Computed values

According to r²SCAN, LaIrZn (Pnma) has a mean Bader basin volume (La) of 20.7 Å³, a mean Bader basin volume (Ir) of 26.0 Å³ and a mean Bader basin volume (Zn) of 15.4 Å³.
At the r²SCAN+U level, NiMn₃Cm₄O₁₂ (P1̄) shows a mean Bader basin volume (Ni) of 8.4 Å³, a mean Bader basin volume (Mn) of 7.2 Å³, a mean Bader basin volume (Cm) of 16.1 Å³ and a mean Bader basin volume (O) of 11.5 Å³.
At the r²SCAN+U level, Rb₃Tl₃PuBr₈ (R3̄m) shows a mean Bader basin volume (Rb) of 29.6 Å³, a mean Bader basin volume (Tl) of 34.6 Å³, a mean Bader basin volume (Pu) of 25.4 Å³ and a mean Bader basin volume (Br) of 43.6 Å³.
At the r²SCAN level, Ca₂Rh₃Sb (R3̄m) shows a mean Bader basin volume (Ca) of 13.2 Å³, a mean Bader basin volume (Rh) of 21.9 Å³ and a mean Bader basin volume (Sb) of 22.0 Å³.
At the r²SCAN level, La₂Pd₂Zn₁₅ (R3̄m) shows a mean Bader basin volume (La) of 22.1 Å³, a mean Bader basin volume (Pd) of 18.6 Å³ and a mean Bader basin volume (Zn) of 15.3 Å³.
According to r²SCAN, Mg2GaBi (P4/mmm) has a mean Bader basin volume (Mg) of 8.2 Å³, a mean Bader basin volume (Ga) of 31.9 Å³ and a mean Bader basin volume (Bi) of 43.5 Å³.
At the r²SCAN level, KTeOF3 (P21) shows a mean Bader basin volume (K) of 20.6 Å³, a mean Bader basin volume (Te) of 19.7 Å³, a mean Bader basin volume (O) of 19.4 Å³ and a mean Bader basin volume (F) of 16.7 Å³.
At the r²SCAN+rVV10 level, Ba₄PdBi₈ (Pmm2) shows a mean Bader basin volume (Ba) of 28.5 Å³, a mean Bader basin volume (Pd) of 23.2 Å³ and a mean Bader basin volume (Bi) of 39.3 Å³.
At the r²SCAN level, GdY₃Ni₄ (Pm) shows a mean Bader basin volume (Gd) of 19.5 Å³, a mean Bader basin volume (Y) of 16.9 Å³ and a mean Bader basin volume (Ni) of 22.7 Å³.
At the r²SCAN level, Mn5Rh6Ge (Immm) shows a mean Bader basin volume (Mn) of 10.4 Å³, a mean Bader basin volume (Rh) of 17.1 Å³ and a mean Bader basin volume (Ge) of 12.5 Å³.
According to r²SCAN, Hf₃NbZn₈ (P3m1) has a mean Bader basin volume (Hf) of 16.3 Å³, a mean Bader basin volume (Nb) of 18.2 Å³ and a mean Bader basin volume (Zn) of 15.3 Å³.
At the r²SCAN+rVV10 level, TaNS (R3̄m) shows a mean Bader basin volume (Ta) of 10.2 Å³, a mean Bader basin volume (N) of 11.0 Å³ and a mean Bader basin volume (S) of 25.2 Å³.
At the r²SCAN+rVV10 level, KCaAlTe₃ (Cmcm) shows a mean Bader basin volume (K) of 23.0 Å³, a mean Bader basin volume (Ca) of 14.5 Å³, a mean Bader basin volume (Al) of 8.7 Å³ and a mean Bader basin volume (Te) of 52.7 Å³.
According to r²SCAN+U, HgV4O10 (C2/m) has a mean Bader basin volume (Hg) of 24.1 Å³, a mean Bader basin volume (V) of 6.9 Å³ and a mean Bader basin volume (O) of 14.3 Å³.
According to r²SCAN, MoPd₃Pt₃ (P6₃/m) has a mean Bader basin volume (Mo) of 12.4 Å³, a mean Bader basin volume (Pd) of 14.5 Å³ and a mean Bader basin volume (Pt) of 16.5 Å³.
According to r²SCAN, Y2Rh2Cu (C2/c) has a mean Bader basin volume (Y) of 15.6 Å³, a mean Bader basin volume (Rh) of 23.6 Å³ and a mean Bader basin volume (Cu) of 17.6 Å³.